hybrid DFT (HSE06) gives Ti6GeSi2 (space group P-62m, hexagonal) (remark: doubtful: it includes the strain energy of another functional's geometry) an enthalpy of formation of -0.7 eV per atom. rSCAN predicts that trigonal silver fulminate (AgNCO) (space group R-3) (remark: doubtful: it includes the strain energy of another functional's geometry) has an enthalpy of formation of 0.3 eV per atom. r²SCAN+D3(BJ)+SOC gives Fr3As (space group P63/mmc) (remark: doubtful: it includes the strain energy of another functional's geometry) an enthalpy of formation of -0.4 eV per atom. HSE06+D3(BJ) gives PtTaNbS4Se2 (space group Cm, monoclinic) an enthalpy of formation of -1.0 eV per atom. DFT-PBEsol predicts that Mg2ZrIr3 (space group Cmmm, orthorhombic) has an enthalpy of formation of -0.6 eV per atom. DFT (r2SCAN) predicts that VSn2 (space group P6_222, hexagonal) has an enthalpy of formation of 0.2 eV per atom. SG4 gives Mg2La8Ag4ZnCu (space group P2/m, monoclinic) (remark: doubtful: it includes the strain energy of another functional's geometry) an enthalpy of formation of -0.2 eV per atom. DFT (r2SCAN) gives Hf3Zr2V3N8 (space group R3m, rhombohedral) (remark: doubtful: it includes the strain energy of another functional's geometry) an enthalpy of formation of -1.6 eV per atom. DFT (LDA) predicts that Ag5Cu4 (space group P31m, trigonal) (remark: doubtful: it includes the strain energy of another functional's geometry) has an enthalpy of formation of 0.1 eV per atom. DFT (r2SCAN) gives HfPd8Al2 (space group Immm, orthorhombic) an enthalpy of formation of -0.7 eV per atom. optPBE-vdW gives BaLa2Zn3 (space group P4/mmm, tetragonal) (remark: doubtful: it includes the strain energy of another functional's geometry) an enthalpy of formation of -0.3 eV per atom. DFT (r2SCAN) predicts that KTmS2 (space group R-3m, rhombohedral) has an enthalpy of formation of -2.1 eV per atom. hybrid DFT (HSE06) gives MgScAu2 (space group P6_3/mmc, hexagonal) (remark: doubtful: it includes the strain energy of another functional's geometry) an enthalpy of formation of -0.7 eV per atom. SevenNet-l3i5 (machine-learned potential) gives YHOS (space group P2_1/m, monoclinic) an enthalpy of formation of -2.0 eV per atom. hybrid DFT (HSE06) gives Cs2I3BrF2 (space group I4mm) an enthalpy of formation of -1.5 eV per atom. hybrid DFT (HSE06) gives Sc3Se (space group I-4, tetragonal) (remark: doubtful: it includes the strain energy of another functional's geometry) an enthalpy of formation of -0.8 eV per atom.